Computed values

With rev-vdW-DF2, we obtain for the reaction of Rh(CH<sub>2</sub>CHCH<sub>2</sub>)(CO)<sub>2</sub>(g) with 3 HCOOH(g) to give Rh(s), 8 CO(g) and 11/2 H<sub>2</sub>(g) (remark: this method missed its lab check, putting depositions too far uphill) a reaction energy without zero-point or thermal corrections of 8.44 eV, a reaction Gibbs energy at 200 °C with all gaseous species at partial pressures of 1 bar of 0.87 eV, a reaction Gibbs energy at 300 °C with all gaseous species at partial pressures of 1 bar of -0.41 eV and a reaction Gibbs energy at 400 °C with all gaseous species at partial pressures of 1 bar of -1.68 eV.
Calculations on the reaction 2 Ni(iPr-dad)2(g) + 6 Al(CH3)3(g) → Ni2Al3(s) + 3 AlH(CH3)2(g) + 12 CH3CCH(g) + 8 HCN(g) + 41/2 H2(g) (iPr-dad: 1,4-diisopropyl-1,4-diazabutadiene) with rev-vdW-DF2 (remark: this method missed its lab check, putting depositions too far uphill) yield a reaction energy without zero-point or thermal corrections of 42.39 eV, a reaction Gibbs energy at 200 °C with all gaseous species at partial pressures of 1 bar of 12.48 eV, a reaction Gibbs energy at 300 °C with all gaseous species at partial pressures of 1 bar of 7.44 eV and a reaction Gibbs energy at 400 °C with all gaseous species at partial pressures of 1 bar of 2.36 eV.